At the PBE level, a (100)-oriented surface of ordered InSb0.5As0.5 (No. 115) (t_film = 20.4 Å) shows a mean distance to the nearest neighbour of 2.748 Å, a distance between the film's outermost nuclei of 19.01 Å and a shortest distance between two atoms of 2.649 Å. At the RPBE level, a neutral S vacancy in MnS (R-3m) (28-atom cell) shows a net spin moment of the cell of 0.000 μB and a largest spin moment on one atom of 4.282 μB. At the PBE+D3(BJ) level, W2MoS5Te (No. 8) (remark: doubtful) shows an electron effective mass of 0.60 electron masses. At the RPBE level, substitutional Ta on the W site in RuWO5 (No. 51) (1 of 4 replaced) (remark: doubtful: it includes the strain energy of another functional's geometry) shows a substitution energy of -2.32 eV. According to PBE, a neutral Zr vacancy in Ruddlesden–Popper Ba3Zr2O7 (24-site supercell) has a calculated widest gap near the Fermi level of 2.721 eV and a calculated gap between filled and empty levels of 0.000 eV. At the PBEsol level, a neutral O interstitial defect in face-centered cubic Ir (vs. pure elements, 27 atoms/cell) (remark: doubtful) shows a formation energy of 4.86 eV. According to PBEsol, a (101)-oriented surface of C16 Zr2Fe (t_film = 10.4 Å) has a density of states within about 0.2 eV of the Fermi level of 1.268 states/eV per atom. According to rVV10, orthorhombic Ni2Ge has a density of states within about 0.4 eV of the Fermi level of 0.493 states/eV per atom. At the PET-MAD-S 1.6 (machine-learned potential) level, the (010) surface of HfTiS4 (Cmmm) (4.2 Å film) shows a surface energy of 0.74 J/m². According to vdW-DF-cx, a neutral H interstitial defect in Sc2Ge2Te5 (No. 164) (36-site supercell) has a net spin moment of the cell of 1 μB and a largest spin moment on one atom of 0.538 μB. According to PBE0@PBE, a neutral In-on-Ga antisite (site 2 of 3) in InGa3Al2N6 (No. 156) (36-site supercell) has a calculated widest gap near the Fermi level of 3.024 eV and a calculated gap between filled and empty levels of 3.024 eV. At the PBE+D3 level, substitutional N on the O site (site 4 of 5) in ordered Mg0.4Zn0.6O (No. 160) (6.67% N doping) shows a net spin moment of the cell of 1 μB and a largest spin moment on one atom of 0.438 μB. In experiments on CuGaSe2 (I-42d), the electron affinity is 4 eV. According to r2SCAN+D3(BJ), a (110)-oriented surface of chalcopyrite CuGaSe2 (t_film = 10.0 Å) has an electron affinity of 4.18 eV. According to LDA, a (001)-oriented surface of K (No. 229) (t_film = 13.0 Å) has a density of states within about 0.2 eV of the Fermi level of 0.653 states/eV per atom. At the PBEsol level, a neutral Ge vacancy (site 3 of 5) in ordered Si0.5Ge2.5N4 (No. 6) (vs. pure elements, 28 atoms/cell) shows a formation energy of 9.35 eV. At the r2SCAN level, a neutral O interstitial in TaN (P-3m1) (36-atom cell) shows a largest shift of a host atom of 0.852 Å. According to PBE, a (110)-oriented surface of FeCo2Zn (No. 123) (t_film = 4.0 Å) has a work function of 4.46 eV. At the PBE level, substitutional B on the C site (site 1 of 2) in 4H-SiC (1 of 16 replaced) shows a substitution energy of 2.09 eV. According to r2SCAN, a (100)-oriented surface of ThCu2Si2 (No. 139) (t_film = 4.1 Å) has a calculated band gap of 0.00 eV. In experiments on SiO2 (alpha, P3121), the formation enthalpy is -910.94 kJ/mol (298 K). At the r2SCAN level, SiO2 (No. 82) (remark: doubtful: it includes the strain energy of another functional's geometry) shows a formation energy of -3.04 eV per atom. At the PBEsol level, CoCu2Au3In6 (No. 10) shows a density of states within about 0.4 eV of the Fermi level of 0.407 states/eV per atom and an energy of mixing from CoAuIn2 and CuAuIn2 in the Cmmm structure of -16.83 meV/atom. At the r2SCAN level, a neutral Mg vacancy in rutile MgF2 (P42/mnm) (24-atom cell) shows a net spin moment of the cell of 2 μB. At the WC level, a (110)-oriented surface of wakefieldite (YVO4) (t_film = 5.0 Å) shows an electron affinity of 4.23 eV. At the r2SCAN level, a neutral O vacancy (site 5 of 5) in LiHFePO5 (No. 2) (36-site supercell) (remark: not the ground state) shows a net spin moment of the cell of 20 μB and a largest spin moment on one atom of 4.165 μB. According to rev-vdW-DF2, an ultrathin sheet of AgP2VSe6 (No. 5) (number of layers: 1) (remark: doubtful: the cells may differ in a second way, such as a distortion that only some of them made, so their differences needn't come from the stated change) has a cleavage energy of 0.30 J/m². Measurements on Ta2C (P-3m1) find a = 3.105, c = 4.944 Å (hcp). According to r2SCAN, alpha-Ta2C (P-3m1) has a lattice constant a of 3.113 Å and a lattice constant c of 4.947 Å. According to PET-OMAD-S (machine-learned potential), a neutral Al vacancy in Nb6AlSiC4 (P-6m2) (48-atom cell, from the pure elements) has a formation energy of 2.60 eV. At the optB88-vdW level, the (010) surface of HfTiSi2 (P21/m) (7.4 Å film) shows a density of states within about 0.2 eV of the Fermi level of 0.591 states/eV per atom. According to PBE+D3(BJ), an ultrathin sheet of WReS4 (No. 8) (2L) has a mean distance to the nearest neighbour of 2.392 Å, a height between the outermost atoms of 9.337 Å and a mean spacing of the layers of 6.056 Å. According to PBE, Ti2V2GeSi7 (C2) has a density of states within about 0.4 eV of the Fermi level of 0.376 states/eV per atom. At the MACE-MPA-0 (machine-learned potential) level, a (010)-oriented surface of Mg2CdZnO4 (No. 8) (t_film = 8.4 Å) shows a surface energy of 0.98 J/m². According to r2SCAN, Al4ZrTiO10 (No. 38) has a mean electronic relative permittivity of 3.642 and a long-wavelength refractive index (mean over directions) of 1.908.